Simulation summary

Compound	Space group	Case	Method	Remark	Result
SiOCH, modeled as methylated amorphous SiO2 with 2.8 Si-CH3 and 1.4 OH per nm²	-	reaction acetone → C3H6O(CH3)* (in which the surface's Si-C bond parts, with what it took from the surface in brackets), supercell area of 1.45 nm²	rev-vdW-DF2//r2SCAN+rVV10	r2SCAN+rVV10 missed its lab check on barriers; one patch of a glass that a learned potential made; the slab may have a lower form	activation barrier (from the adsorbed state) 2.94 eV; transition-state energy (relative to the separated reactants) 2.15 eV
InGaZnO4	P2/m	Li on Zn's site, Ga and Zn ordered in rows, charge -1, atom: O with 2 Ga at 1.87 Å, 1 Li at 2.02 Å and 1 Zn at 2.25 Å, 2.0 Å from the defect	r2SCAN ΔSCF	such values missed their lab check	core-level O 1s binding-energy shift (relative to the same site in the perfect crystal) -0.76 eV; core-level O 1s binding-energy shift (relative to the mean over O's sites in the perfect crystal) -0.50 eV; initial-state part of the O 1s shift (relative to the same site in the perfect crystal) -0.85 eV; final-state (screening) part of the O 1s shift (relative to the same site in the perfect crystal) 0.09 eV
Ga2O3 with an amorphous structure	-	Ga atom (neighbours O at 1.82, 1.87 and 1.90 Å; nearest metal Ga at 2.99 Å; 2.2 Å from the defect) with the most spin in its sphere at interstitial H (charge 0; as a hydroxyl; nearest metals Ga at 2.2 Å, Ga at 2.6 Å, Ga at 2.7 Å, Ga at 2.7 Å and Ga at 2.7 Å)	LAK on r2SCAN geometries	not checked against measurements; a learned potential made the glass; the isotropic part lacks core polarization; this form is never the stable one in HSE06	isotropic ⁶⁹Ga hyperfine coupling 3368 MHz; principal ⁶⁹Ga hyperfine value (smallest in size) 3275 MHz; principal ⁶⁹Ga hyperfine value (middle in size) 3275 MHz; principal ⁶⁹Ga hyperfine value (largest in size) 3555 MHz
F-43m GaAs host with germanium incorporated at 3.12% of the gallium lattice positions (6.9×10²⁰ cm⁻³)	-	periodically repeated neutral dopants, lattice constants fixed at the undoped r2SCAN values, no SOC	HSE06 on r2SCAN geometries	not checked against measurements	energy of the conduction valley at L relative to the band edge (undoped host) 0.411 eV; change on doping in the energy of the conduction valley at L relative to the band edge 0.182 eV
the gas-phase dissociative electron attachment e⁻ + AlBr3 → AlBr2 + Br⁻	-	-	PBE0-D3(BJ)//ωB97X-D3(BJ)	not checked against measurements	thermochemical threshold energy at 0 K 0.82 eV
reaction MgBr(OH)(g) + e⁻ → MgBr(g) + OH⁻(g)	-	-	r2SCAN-D4//ωB97X-D3(BJ)	not checked against measurements	thermochemical threshold energy at 0 K 2.81 eV
gas-phase dissociative electron attachment e⁻ + In(iPr-fmd)2 → In(iPr-fmd) + iPr-fmd⁻	-	iPr-fmd: N,N'-diisopropylformamidinato	PBE0-D3(BJ)//ωB97X-D3(BJ)	not checked against measurements	thermochemical threshold energy at 0 K -0.37 eV
gaseous VCl3(SMe)⁺	-	singlet, cation of: trichloro(methanethiolato)vanadium	ωB97X-D3(BJ)	-	shortest V-Cl distance (center to ligand) 2.047 Å; longest V-Cl distance (center to ligand) 2.069 Å; V-S distance 2.097 Å; smallest Cl-V-Cl angle 109 degrees; largest Cl-V-Cl angle 114 degrees; smallest Cl-V-S angle 105 degrees
a-C:H with 36 at.% H (modeled as C96H54)	-	one HCl molecule, guest stationary in the most stable position of one cell, its centre 2.78 Å from the nearest atom of the empty glass, nearest guest–host pair H–C at 2.22 Å	r2SCAN+rVV10	the glass is a bond-switching model; for the intact gas, which may also react with the glass	harmonic wavenumber of the guest with the glass held still (highest mode) 2530 cm-1; harmonic wavenumber of the guest with the glass held still (2nd highest mode) 430 cm-1; harmonic wavenumber of the guest with the glass held still (3rd highest mode) 400 cm-1; harmonic wavenumber of the guest with the glass held still (4th highest mode) 90 cm-1; harmonic wavenumber of the guest with the glass held still (5th highest mode) 70 cm-1; harmonic wavenumber of the guest with the glass held still (6th highest mode) 50 cm-1
polar orthorhombic (Pca21) Hf0.5Zr0.5O2 with Ge on 6.25% of the cation sites	-	(001) film at 0% biaxial strain, one quasi-random Hf15Zr15Ge2O64 cell, uniform polarization reversal with the polar and spacer layers swapping roles	HSE06 on r2SCAN+rVV10 geometries	-	computed band gap (at the transition state) 5.81 eV
beta-ZrF4 (-111)	-	reaction Zr* + 4 F* + 2 Zn(C2H5)2(g) → Zr vacancy + ZrF2(C2H5)2(g) + 2 ZnF(C2H5)(g) at a top Zr atom (originally bonded to 6 F), cell area 1.80 nm²	HSE06-D3(BJ)//r2SCAN+rVV10	r2SCAN+rVV10 missed its lab check on which materials etch	overall reaction energy per atom removed 4.77 eV
Sb_i in amorphous Al2O3	-	q = +1, average of the lowest-energy sites of the cells	DFT-r2SCAN	this method missed its lab check; a learned potential made the glass	distance from Sb to its nearest atom 2.11 Å